First-principles data

Within PBEsol, the intrinsic stacking fault on (1 1 1) with displacement vector 1/6[1 1 -2] in fcc Au (remark: not checked against measurements) is found to have a stacking fault energy of 0.033 J/m².